Crystal; Case; Theory; Remark; Result
amorphous In-Ga-Zn-O (In:Ga:Zn = 4:1:1); In atom (bonded to 6 O at 2.09 to 2.52 Å), non-defective cell, melt-quench realization 5; HSE06 on r2SCAN geometries; "such values missed their lab check, which had only other elements; a learned potential made the glass; the sign means little, as η is near 1"; ¹¹⁵In nuclear quadrupole coupling constant (C_Q) -191 MHz
amorphous In-Zn-O with In:Zn = 5:1; "In atom (bonded to 6 O; 2.93 Å from the defect) at interstitial H (charge -1; as a hydroxyl; nearest metals In at 2.4 Å, Zn at 2.5 Å, In at 2.7 Å, In at 2.9 Å and In at 2.9 Å)"; LAK on r2SCAN geometries; "such values missed their lab check, which had only other elements; a learned potential made the glass; it may ionize in a larger cell; metals trap two of the electrons, and in HSE06 such forms are almost never as stable as charge +1"; ¹¹⁵In nuclear quadrupole coupling constant (C_Q) 355 MHz
amorphous In-Ga-Zn oxide (In:Ga:Zn = 5:1:3); "In atom (neighbours O at 2.05, 2.13, 2.15, 2.17 and 2.38 Å; nearest metal Zn at 2.79 Å; 3.98 Å from the defect) at interstitial H (charge +1; as a hydroxyl; nearest metals Zn at 2.4 Å, Zn at 2.5 Å, Zn at 2.5 Å, In at 2.6 Å and In at 2.7 Å)"; DFT (r2SCAN); "such values missed their lab check, which had only other elements; a learned potential made the glass; the structure isn't a minimum in HSE06; includes a lasting rearrangement of the glass"; "¹¹⁵In nuclear quadrupole coupling constant (C_Q) -261 MHz; ηQ 0.71"
amorphous In2O3; "In atom (bonded to 5 O; 2.10 Å from the defect) at an O vacancy (charge +2; the missing O was bonded to 3 In; nearest metals In at 2.0 Å, In at 2.1 Å, In at 2.2 Å, In at 3.4 Å and In at 3.6 Å)"; DFT (r2SCAN); "such values missed their lab check, which had only other elements; a learned potential made the glass"; "¹¹⁵In nuclear quadrupole coupling constant (C_Q) -176 MHz; ηQ 0.74"
amorphous In-Ga-Zn-O (In:Ga:Zn = 3:2:1); "In atom (bonded to 5 O; to 6 O without the defect; 2.30 Å from the defect) at an O vacancy holding one H (charge -1; as H on metal; the missing O was bonded to 2 In and 1 Ga; nearest metals Ga at 1.9 Å, In at 2.3 Å, In at 2.3 Å, In at 3.3 Å and In at 3.5 Å)"; HSE06 on r2SCAN geometries; "such values missed their lab check, which had only other elements; a learned potential made the glass; it may ionize in a larger cell; metals trap two of the electrons, and in HSE06 such forms are almost never as stable as charge +1"; ¹¹⁵In nuclear quadrupole coupling constant (C_Q) 304 MHz
amorphous In-Ga-O with In:Ga = 1:5; "In atom (bonded to 5 O; 2.72 Å from the defect) at an O vacancy holding two H (charge +2; as one H on metal and a hydroxyl; the missing O was bonded to 3 Ga; nearest metals Ga at 1.9 Å, Ga at 2.2 Å, Ga at 2.3 Å, In at 3.5 Å and Ga at 3.7 Å)"; HSE06 on r2SCAN geometries; "such values missed their lab check, which had only other elements; a learned potential made the glass"; ¹¹⁵In nuclear quadrupole coupling constant (C_Q) 258 MHz
amorphous InGaZnO4; "In atom (bonded to 5 O; to 6 O without the defect; 2.41 Å from the defect) at an O vacancy holding one H (charge -1; as H on metal; the missing O was bonded to 1 In, 2 Ga and 1 Zn; nearest metals Ga at 1.5 Å, Zn at 1.7 Å, In at 2.4 Å, Ga at 2.5 Å and Ga at 2.9 Å)"; LAK on r2SCAN geometries; "such values missed their lab check, which had only other elements; a learned potential made the glass; it may ionize in a larger cell; metals trap two of the electrons, and in HSE06 such forms are almost never as stable as charge +1"; ¹¹⁵In nuclear quadrupole coupling constant (C_Q) 261 MHz
amorphous In-Zn oxide (In:Zn = 1:2); "In atom (bonded to 4 O; 3.68 Å from the defect) at an O vacancy holding two H (charge +2; as one H on metal and a hydroxyl; the missing O was bonded to 1 In and 3 Zn; nearest metals Zn at 1.7 Å, In at 1.9 Å, Zn at 2.2 Å, Zn at 2.7 Å and In at 3.3 Å)"; DFT (r2SCAN); "such values missed their lab check, which had only other elements; a learned potential made the glass; the sign means little, as η is near 1"; "¹¹⁵In nuclear quadrupole coupling constant (C_Q) 181 MHz; ηQ 0.97"
amorphous In-Ga-Zn oxide (In:Ga:Zn = 1:2:1); "In atom (bonded to 6 O; 3.51 Å from the defect) at interstitial H (charge +1; as a hydroxyl; nearest metals Ga at 2.4 Å, Zn at 2.6 Å, Ga at 2.7 Å, Ga at 3.3 Å and In at 3.4 Å)"; HSE06 on r2SCAN geometries; "such values missed their lab check, which had only other elements; a learned potential made the glass"; ¹¹⁵In nuclear quadrupole coupling constant (C_Q) 217 MHz
amorphous In-Ga-O with In:Ga = 1:2; In atom (bonded to 6 O at 2.15 to 2.28 Å), non-defective cell, melt-quench realization 4; HSE06 on r2SCAN geometries; "such values missed their lab check, which had only other elements; a learned potential made the glass"; ¹¹⁵In nuclear quadrupole coupling constant (C_Q) -114 MHz
amorphous In-Ga-Zn-O (In:Ga:Zn = 2:1:3); "In atom (bonded to 4 O; 3.23 Å from the defect) at an O vacancy (charge 0; the missing O was bonded to 3 In and 1 Zn; nearest metals In at 1.7 Å, Zn at 1.9 Å, In at 2.5 Å, In at 2.6 Å and In at 3.2 Å)"; DFT (r2SCAN); "such values missed their lab check, which had only other elements; a learned potential made the glass; includes a lasting rearrangement of the glass"; "¹¹⁵In nuclear quadrupole coupling constant (C_Q) -326 MHz; ηQ 0.68"
amorphous In-Zn-O with In:Zn = 1:3; In atom (bonded to 6 O at 2.10 to 2.37 Å), non-defective cell, melt-quench realization 6; DFT (r2SCAN); "such values missed their lab check, which had only other elements; a learned potential made the glass; the sign means little, as η is near 1"; "¹¹⁵In nuclear quadrupole coupling constant (C_Q) 239 MHz; ηQ 0.93"
amorphous In-Ga-Zn oxide (In:Ga:Zn = 10:1:1); In atom (bonded to 5 O at 2.13 to 2.30 Å), defect-free, quenched sample 6; HSE06 on r2SCAN geometries; "such values missed their lab check, which had only other elements; a learned potential made the glass"; ¹¹⁵In nuclear quadrupole coupling constant (C_Q) 201 MHz
amorphous In-Zn-O with In:Zn = 2:1; "In atom (bonded to 6 O; 2.77 Å from the defect) at interstitial H (charge -1; as a hydroxyl; nearest metals Zn at 2.4 Å, In at 2.8 Å, In at 2.9 Å, In at 3.0 Å and In at 3.1 Å)"; DFT (r2SCAN); "such values missed their lab check, which had only other elements; a learned potential made the glass; metals trap two of the electrons, and in HSE06 such forms are almost never as stable as charge +1; the sign means little, as η is near 1"; "¹¹⁵In nuclear quadrupole coupling constant (C_Q) 289 MHz; ηQ 0.95"
amorphous In-Ga-Zn oxide (In:Ga:Zn = 1:4:1); "In atom (bonded to 5 O and 1 H; to 6 O without the defect; 1.87 Å from the defect) at an O vacancy holding one H (charge +1; as H on metal; the missing O was bonded to 1 In, 1 Ga and 1 Zn; nearest metals Ga at 1.9 Å, In at 2.1 Å, Zn at 2.2 Å, Ga at 3.5 Å and Zn at 3.6 Å)"; DFT (r2SCAN); "such values missed their lab check, which had only other elements; a learned potential made the glass"; "¹¹⁵In nuclear quadrupole coupling constant (C_Q) 167 MHz; ηQ 0.63"
amorphous In-Ga oxide (In:Ga = 3:1); "In atom (bonded to 5 O; to 6 O without the defect; 3.32 Å from the defect) at interstitial H (charge -1; as a hydroxyl; nearest metals Ga at 2.3 Å, In at 2.6 Å, In at 2.8 Å, Ga at 3.0 Å and In at 3.3 Å)"; DFT (r2SCAN); "such values missed their lab check, which had only other elements; a learned potential made the glass; the structure isn't a minimum in HSE06; it may ionize in a larger cell; metals trap two of the electrons, and in HSE06 such forms are almost never as stable as charge +1; includes a lasting rearrangement of the glass"; "¹¹⁵In nuclear quadrupole coupling constant (C_Q) 297 MHz; ηQ 0.37"